First-principles data

Within r2SCAN+rVV10, the band of the Si-O stretch of OH bonded to Si (mixed with the Si-O stretch of O bonded to Hf and Si; the higher in wavenumber of 2 such; one mode per cell) at the reacting site after the step O-H* + O-HfCl3* → (O)2HfCl2* + HCl (earlier: HfCl4 binds at O-H and loses Cl as HCl) on a-SiO<sub>2</sub> with 4.1 surface OH sites per nm² (1.5 nm² cell) (remark: such values missed their lab check in r2SCAN+rVV10; one small patch, and a learned potential made the glass; the product may have lower forms) is found to have a band position (harmonic approximation) of 1024 cm⁻¹.